First-principles data

We ran LAK on r²SCAN geometries on an O atom (neighbours Ga at 1.84 Å (which has 4 O), Ga at 1.88 Å (4 O), Zn at 1.99 Å (4 O); 2.56 Å from the defect) at an O vacancy holding one H (charge +1; as H on metal; the missing O was bonded to 1 In, 1 Ga and 1 Zn; nearest metals Zn at 1.9 Å, In at 2.1 Å, Ga at 2.7 Å, Zn at 3.4 Å and Zn at 3.4 Å) in a-InGaZnO4 (low density, 5.53 g/cc) (remark: such values missed their lab check; a learned potential made the glass; includes a lasting rearrangement of the glass) and found that its C_Q(¹⁷O) is 5.02 MHz and its electric-field-gradient (EFG) asymmetry η is 0.10.